DFT results

Task: estimate the r2SCAN+U result for MgCrVO4 in Imma, #74.
Answer: NV (300 K) 1.2e+20 cm⁻³, separation of the two highest valence bands in the VBM spin channel 0.02 eV and depth of the opposite-spin valence-band top below the VBM 0.72 eV

Q: What does r2SCAN+U give for CrV5(PO4)6 in P1?
A: The NV (300 K) is 1e+21 cm⁻³, the separation of the two highest valence bands in the VBM spin channel is 0.06 eV and the depth of the opposite-spin valence-band top below the VBM is 0.06 eV.

Q: What does r2SCAN+U give for LaBi4Fe5O15 in P1, #1?
A: The NV (300 K) is 3.7e+20 cm⁻³, the separation of the two highest valence bands in the VBM spin channel is 0.01 eV and the depth of the opposite-spin valence-band top below the VBM is 0.03 eV.

Task: estimate the r2SCAN+U result for V2Si2O7 in Fd-3m, #227.
Answer: NV (300 K) 3.8e+20 cm⁻³, separation of the two highest valence bands in the VBM spin channel 0.00 eV and depth of the opposite-spin valence-band top below the VBM 1.28 eV

Q: What does r2SCAN+U give for SrCr(PO4)2 in P-1?
A: The NV (300 K) is 1.7e+20 cm⁻³, the separation of the two highest valence bands in the VBM spin channel is 0.11 eV and the depth of the opposite-spin valence-band top below the VBM is 0.18 eV.

Task: estimate the r2SCAN+U+rVV10 result for K2V3Br8 in C2/m, #12.
Answer: NV (300 K) 7.8e+20 cm⁻³, separation of the two highest valence bands in the VBM spin channel 0.03 eV and depth of the opposite-spin valence-band top below the VBM 0.14 eV

Task: estimate the DFT (r2SCAN) result for CaPu2Se4 in I-42d.
Answer: NV (300 K) 4e+20 cm⁻³, separation of the two highest valence bands in the VBM spin channel 0.00 eV and depth of the opposite-spin valence-band top below the VBM 0.64 eV

Q: What does r2SCAN+U give for NiCO4 in P21, #4?
A: The NV (300 K) is 1.3e+21 cm⁻³, the separation of the two highest valence bands in the VBM spin channel is 0.00 eV and the depth of the opposite-spin valence-band top below the VBM is 0.01 eV.

Task: estimate the r2SCAN+U+rVV10 result for CsBiMnCl6 in P312, #149.
Answer: NV (300 K) 7.8e+20 cm⁻³, separation of the two highest valence bands in the VBM spin channel 0.00 eV and depth of the opposite-spin valence-band top below the VBM 0.36 eV

Task: estimate the r2SCAN+U+rVV10 result for RbSnVCl6 in P312, #149.
Answer: NV (300 K) 1.2e+20 cm⁻³, separation of the two highest valence bands in the VBM spin channel 0.72 eV and depth of the opposite-spin valence-band top below the VBM 0.48 eV

Q: What does r2SCAN+U+rVV10 give for Li3Tl3VCl8 in R-3m, #166?
A: The NV (300 K) is 9.3e+20 cm⁻³, the separation of the two highest valence bands in the VBM spin channel is 0.00 eV and the depth of the opposite-spin valence-band top below the VBM is 1.32 eV.

Task: estimate the DFT (r2SCAN) result for Na4LiPu3O12 in Im-3m, #229.
Answer: NV (300 K) 2e+20 cm⁻³, separation of the two highest valence bands in the VBM spin channel 0.00 eV and depth of the opposite-spin valence-band top below the VBM 1.08 eV

Task: estimate the r2SCAN+U result for Ca2TiVO6 in P21/c, #14.
Answer: NV (300 K) 3.8e+20 cm⁻³, separation of the two highest valence bands in the VBM spin channel 0.00 eV and depth of the opposite-spin valence-band top below the VBM 1.56 eV

Q: What does r2SCAN+U give for Na6MnO4 in P63mc, #186?
A: The NV (300 K) is 3.4e+21 cm⁻³, the separation of the two highest valence bands in the VBM spin channel is 0.00 eV and the depth of the opposite-spin valence-band top below the VBM is 1.52 eV.

Q: What does r2SCAN+U give for VO2(M2)?
A: The NV (300 K) is 2.5e+20 cm⁻³, the separation of the two highest valence bands in the VBM spin channel is 0.04 eV and the depth of the opposite-spin valence-band top below the VBM is 0.83 eV.

Task: estimate the r2SCAN+rVV10 result for C30H24CoN4O8 in P-1, #2.
Answer: NV (300 K) 6.4e+20 cm⁻³, separation of the two highest valence bands in the VBM spin channel 0.05 eV and depth of the opposite-spin valence-band top below the VBM 0.30 eV

Q: What does r2SCAN+U+rVV10 give for TlFe2Br6Cl2 in P-3, #147?
A: The NV (300 K) is 8.6e+20 cm⁻³, the separation of the two highest valence bands in the VBM spin channel is 0.93 eV and the depth of the opposite-spin valence-band top below the VBM is 0.70 eV.

Q: What does DFT (r2SCAN) give for Cu2MgCr4S8 in R-3m, #166?
A: The NV (300 K) is 1.5e+20 cm⁻³, the separation of the two highest valence bands in the VBM spin channel is 0.00 eV and the depth of the opposite-spin valence-band top below the VBM is 0.07 eV.

Q: What does r2SCAN+U give for Zn(VO)2(PO4)2 in Fdd2, #43?
A: The NV (300 K) is 8.9e+20 cm⁻³, the separation of the two highest valence bands in the VBM spin channel is 0.00 eV and the depth of the opposite-spin valence-band top below the VBM is 1.33 eV.

Task: estimate the DFT (r2SCAN) result for RbAg2HfF8 in C2/m, #12.
Answer: NV (300 K) 3e+20 cm⁻³, separation of the two highest valence bands in the VBM spin channel 0.67 eV and depth of the opposite-spin valence-band top below the VBM 0.37 eV

Task: estimate the r2SCAN+rVV10 result for Li2UCl6 in P-31c, #163.
Answer: NV (300 K) 1.5e+21 cm⁻³, separation of the two highest valence bands in the VBM spin channel 0.00 eV and depth of the opposite-spin valence-band top below the VBM 2.26 eV

Q: What does r2SCAN+rVV10 give for NaUSn2S6 in R3?
A: The NV (300 K) is 1.6e+20 cm⁻³, the separation of the two highest valence bands in the VBM spin channel is 0.39 eV and the depth of the opposite-spin valence-band top below the VBM is 0.06 eV.

Q: What does r2SCAN+U give for CaLaFeMoO6 in Pc, #7?
A: The NV (300 K) is 1.9e+20 cm⁻³, the separation of the two highest valence bands in the VBM spin channel is 0.00 eV and the depth of the opposite-spin valence-band top below the VBM is 1.22 eV.

Q: What does DFT (r2SCAN) give for Gd6OsO12 in R-3, #148?
A: The NV (300 K) is 1.9e+20 cm⁻³, the separation of the two highest valence bands in the VBM spin channel is 0.09 eV and the depth of the opposite-spin valence-band top below the VBM is 0.97 eV.

Q: What does DFT (r2SCAN) give for Ba4RuIr2O10 in Cmc21, #36?
A: The NV (300 K) is 3.3e+20 cm⁻³, the separation of the two highest valence bands in the VBM spin channel is 0.00 eV and the depth of the opposite-spin valence-band top below the VBM is 0.07 eV.

Task: estimate the r2SCAN+U result for K2Mn2CrO6 in C2.
Answer: NV (300 K) 4e+20 cm⁻³, separation of the two highest valence bands in the VBM spin channel 1.57 eV and depth of the opposite-spin valence-band top below the VBM 0.47 eV

Task: estimate the r2SCAN+rVV10 result for BaAg2PuCl8 in P-1, #2.
Answer: NV (300 K) 2.3e+20 cm⁻³, separation of the two highest valence bands in the VBM spin channel 0.11 eV and depth of the opposite-spin valence-band top below the VBM 0.03 eV

Task: estimate the r2SCAN+U result for NaNi2RuO6 in R3.
Answer: NV (300 K) 1.6e+21 cm⁻³, separation of the two highest valence bands in the VBM spin channel 0.03 eV and depth of the opposite-spin valence-band top below the VBM 0.37 eV

Q: What does r2SCAN+U+rVV10 give for C6H12K2MnN8O16 in P-1, #2?
A: The NV (300 K) is 4.5e+20 cm⁻³, the separation of the two highest valence bands in the VBM spin channel is 0.38 eV and the depth of the opposite-spin valence-band top below the VBM is 0.59 eV.

Task: estimate the DFT (r2SCAN) result for Ba2ScNpO6 in C2/m.
Answer: NV (300 K) 1.2e+20 cm⁻³, separation of the two highest valence bands in the VBM spin channel 0.66 eV and depth of the opposite-spin valence-band top below the VBM 2.07 eV

Q: What does r2SCAN+rVV10 give for C6H4CuN4O2 in P212121?
A: The NV (300 K) is 6.2e+20 cm⁻³, the separation of the two highest valence bands in the VBM spin channel is 0.00 eV and the depth of the opposite-spin valence-band top below the VBM is 0.21 eV.

Task: estimate the DFT (r2SCAN) result for Ba7Nb3O15 in P1.
Answer: NV (300 K) 6.2e+20 cm⁻³, separation of the two highest valence bands in the VBM spin channel 0.00 eV and depth of the opposite-spin valence-band top below the VBM 0.01 eV